First-principles data

rutile SnO$_{2}$, complex formed by a N-on-O substitution and a Sb-on-Sn substitution, Cs geometry, charge q = 0; r²SCAN; bond length r(N–Sb) in the defect centre: 1.967 Å; total spin moment m$_{spin}$: 0 μ_B